Simulation summary

A Ga-on-As antisite defect neighboring Si replacing As in zinc-blende GaAs (charge +1, spin 1, about Cs symmetry, nucleus: As with 4 Ga at 2.43 to 2.47 Å, 4.11 Å from the atom with the most spin, mean of 2 alike) was studied in r²SCAN on HSE06 geometries (remark: the ground state is unsure; the isotropic part lacks core polarization; in a test radical the isotropic part was over 25% off the all-electron value), where its A<sub>iso</sub>(⁷⁵As) equals 14.3 MHz and its ⁷⁵As anisotropic hyperfine constant b (A∥ = a + 2b) equals 9.58 MHz.